Calculated properties

titanium disilicide (TiSi<sub>2</sub>) (space group Cmcm), one N atom captured by the Ti monovacancy | r2SCAN+rVV10 on rescaled r2SCAN geometries (remark: not checked against measurements) | log10 of the vacancy concentration per host atom required to trap 50% of the N at 100 °C: -15.2 | log10 of the vacancy concentration per host atom required to trap 50% of the N at 400 °C: -8.8 | log10 of the vacancy concentration per host atom required to trap 50% of the N at 800 °C: -5.8
niobium carbide (NbC) (space group Fm-3m), one N atom captured by the Nb monovacancy | DFT (r2SCAN) (remark: not checked against measurements) | log10 of the vacancy concentration per host atom required to trap 50% of the N at 100 °C: -50.0 | log10 of the vacancy concentration per host atom required to trap 50% of the N at 400 °C: -27.8 | log10 of the vacancy concentration per host atom required to trap 50% of the N at 800 °C: -17.5